| Compound | Space group | Method | E_mix (ref. Sn2S3Se and Ge2S3Se, both C2) [meV atom⁻¹] |
|---|---|---|---|
| SnGeS3Se | P1 | r²SCAN+D3(BJ) | -3.363 |